First-principles data

Q: What does DD-RSH-CAM give for tetragonal LiMg2AlTe4 (I-42m) (under 1.5 GPa)?
A: The computed smallest valence-to-conduction band gap at the same k-point is 3.662 eV.

Q: What does PBEsol give for cubic SrLaCuIn (F-43m)?
A: The density of states within about 0.2 eV of the Fermi energy is 0.729 states/eV per atom, the average electron speed at the Fermi level is 4.162 10⁵ m/s, the VRH shear modulus G is 17.19 GPa, the VRH Young's modulus is 45.67 GPa, the elastic stiffness coefficient c11 is 60.93 GPa and the elastic stiffness coefficient c12 is 35.94 GPa.